| Formula | Symmetry | Functional | ε$_2$ at 3 eV excluding the intraband (Drude) term | ε$_2$ at 5 eV excluding the intraband (Drude) term |
|---|---|---|---|---|
| Ni$_3$RhSe$_4$ | No. 215 | r2SCAN | 5.4 | 6.2 |